Calculations on a hafnium triselenide/SiH van der Waals heterostructure with r²SCAN+rVV10 yield a binding energy between the layers of 9.70 meV/Å², a vdW gap width of 2.78 Å and an interface dipole Δ of -0.0422 eV.
Calculations on a bismuth tellurochloride/tin diselenide van der Waals heterostructure with r²SCAN+rVV10 yield a binding energy between the layers of 10.3 meV/Å², a vdW gap width of 3.32 Å and an interface dipole Δ of -0.0176 eV.
With r²SCAN+rVV10, we obtain for a molybdenum diselenide/W$_{0.25}$Mo$_{0.75}$Te$_{2}$ van der Waals heterostructure a binding energy between the layers of 17.3 meV/Å², a vdW gap width of 3.70 Å and an interface dipole Δ of 0.0869 eV.
With r²SCAN+rVV10, we obtain for a hafnium diselenide/PtSeTe van der Waals heterostructure (remark: unreliable, as it has next to no gap) a binding energy between the layers of 14.3 meV/Å², a vdW gap width of 3.63 Å and an interface dipole Δ of 0.147 eV.
With r²SCAN+rVV10, we obtain for TiNBr on CdPSe3 a binding energy between the layers of 11.3 meV/Å², a vdW gap width of 3.53 Å and an interface dipole Δ of 0.00883 eV.
With r²SCAN+rVV10, we obtain for BiBrTe on antimonene a binding energy between the layers of 11.6 meV/Å², a vdW gap width of 3.73 Å and an interface dipole Δ of -0.00436 eV.
With r²SCAN+rVV10, we obtain for HfNI on SnSe2 a binding energy between the layers of 13.8 meV/Å², a vdW gap width of 3.69 Å and an interface dipole Δ of -0.0629 eV.
Calculations on SnS on MoSe2 with r²SCAN+rVV10 yield a binding energy between the layers of 19.6 meV/Å², a vdW gap width of 3.37 Å and an interface dipole Δ of -0.0765 eV.
Calculations on LaOBr on HfS2 with r²SCAN+rVV10 yield a binding energy between the layers of 11.5 meV/Å², a vdW gap width of 3.39 Å and an interface dipole Δ of -0.0764 eV.
With r²SCAN+rVV10, we obtain for GeI2 on HgI2 a binding energy between the layers of 8.54 meV/Å², a vdW gap width of 3.75 Å and an interface dipole Δ of -0.0470 eV.
With r²SCAN+rVV10, we obtain for a CH/indium monoselenide van der Waals heterostructure a binding energy between the layers of 12.1 meV/Å², a vdW gap width of 2.81 Å and an interface dipole Δ of -0.0722 eV.
With r²SCAN+rVV10, we obtain for an In2Se3-oct/zirconium diselenide van der Waals heterostructure a binding energy between the layers of 13.3 meV/Å², a vdW gap width of 3.44 Å and an interface dipole Δ of 0.0107 eV.
With r²SCAN+rVV10, we obtain for HfS2 on MgAl2S4 a binding energy between the layers of 13.0 meV/Å², a vdW gap width of 3.38 Å and an interface dipole Δ of 0.0869 eV.
Calculations on a WSeTe/tin monosulfide van der Waals heterostructure with r²SCAN+rVV10 yield a binding energy between the layers of 19.2 meV/Å², a vdW gap width of 3.62 Å and an interface dipole Δ of -0.0922 eV.
With r²SCAN+rVV10, we obtain for a W$_{0.75}$Mo$_{0.25}$S$_{2}$/mercuric iodide van der Waals heterostructure a binding energy between the layers of 11.5 meV/Å², a vdW gap width of 3.53 Å and an interface dipole Δ of 0.00602 eV.
Calculations on In2Se3-tet on WS2 with r²SCAN+rVV10 yield a binding energy between the layers of 14.6 meV/Å², a vdW gap width of 3.47 Å and an interface dipole Δ of -0.00967 eV.
Calculations on Mo0.75W0.25S2 on HfSSe with r²SCAN+rVV10 yield a binding energy between the layers of 15.9 meV/Å², a vdW gap width of 3.39 Å and an interface dipole Δ of -0.0139 eV.
Calculations on a scandium oxybromide/indium monoselenide van der Waals heterostructure with r²SCAN+rVV10 yield a binding energy between the layers of 9.82 meV/Å², a vdW gap width of 3.48 Å and an interface dipole Δ of -0.0428 eV.
Calculations on a tungsten sulfoselenide/MoSSe van der Waals heterostructure with r²SCAN+rVV10 yield a binding energy between the layers of 17.6 meV/Å², a vdW gap width of 3.50 Å and an interface dipole Δ of 0.0363 eV.
With r²SCAN+rVV10, we obtain for a phosphorene/indium monoselenide van der Waals heterostructure a binding energy between the layers of 15.1 meV/Å², a vdW gap width of 3.48 Å and an interface dipole Δ of 0.0366 eV.
Calculations on a magnesium bromide/WSTe van der Waals heterostructure with r²SCAN+rVV10 yield a binding energy between the layers of 12.5 meV/Å², a vdW gap width of 3.82 Å and an interface dipole Δ of -0.0752 eV.
Calculations on a tin monosulfide/hafnium triselenide van der Waals heterostructure with r²SCAN+rVV10 (remark: unreliable, as it has next to no gap) yield a binding energy between the layers of 17.3 meV/Å², a vdW gap width of 3.47 Å and an interface dipole Δ of -0.0763 eV.
With r²SCAN+rVV10, we obtain for an indium oxybromide/CdPSe$_{3}$ van der Waals heterostructure a binding energy between the layers of 10.3 meV/Å², a vdW gap width of 3.53 Å and an interface dipole Δ of -0.00969 eV.
Calculations on an indium monoselenide/W$_{0.5}$Mo$_{0.5}$S$_{2}$ van der Waals heterostructure with r²SCAN+rVV10 yield a binding energy between the layers of 14.4 meV/Å², a vdW gap width of 3.45 Å and an interface dipole Δ of 0.0149 eV.
Calculations on a zirconium diselenide/molybdenum ditelluride van der Waals heterostructure with r²SCAN+rVV10 yield a binding energy between the layers of 15.9 meV/Å², a vdW gap width of 3.61 Å and an interface dipole Δ of 0.202 eV.
With r²SCAN+rVV10, we obtain for a hafnium nitride bromide/PtSeS van der Waals heterostructure a binding energy between the layers of 14.0 meV/Å², a vdW gap width of 3.44 Å and an interface dipole Δ of -0.125 eV.
Calculations on a magnesium iodide/tin disulfide van der Waals heterostructure with r²SCAN+rVV10 yield a binding energy between the layers of 10.2 meV/Å², a vdW gap width of 3.61 Å and an interface dipole Δ of -0.0601 eV.
Calculations on a hafnium nitride iodide/tungsten disulfide van der Waals heterostructure with r²SCAN+rVV10 yield a binding energy between the layers of 16.8 meV/Å², a vdW gap width of 3.56 Å and an interface dipole Δ of -0.0888 eV.
Calculations on Mo0.75W0.25Te2 on WTeS with r²SCAN+rVV10 yield a binding energy between the layers of 17.7 meV/Å², a vdW gap width of 3.60 Å and an interface dipole Δ of -0.129 eV.
Calculations on a platinum disulfide/PtSSe van der Waals heterostructure with r²SCAN+rVV10 yield a binding energy between the layers of 14.9 meV/Å², a vdW gap width of 3.39 Å and an interface dipole Δ of 0.102 eV.
With r²SCAN+rVV10, we obtain for a PtTeS/MoTeSe van der Waals heterostructure a binding energy between the layers of 16.8 meV/Å², a vdW gap width of 3.29 Å and an interface dipole Δ of 0.237 eV.
Calculations on a PbFI/In2Se3-tet van der Waals heterostructure with r²SCAN+rVV10 yield a binding energy between the layers of 10.4 meV/Å², a vdW gap width of 3.68 Å and an interface dipole Δ of -0.0608 eV.